Simulation summary

Q: What does DD-PBE0 on HSE06 geometries give for F on O's site next to Sn on Hf's site in monoclinic HfO2 in P21/c (charge 0, spin 1/2, on the O site with 3 Hf at a mean 2.08 Å, about C1 symmetry) (remark: this charge is never the stable one)?
A: The net spin on all the F atoms is 0.06 electrons, the net spin on all the Hf atoms is 0.06 electrons, the net spin on all the O atoms is 0.47 electrons and the net spin on all the Sn atoms is 0.41 electrons.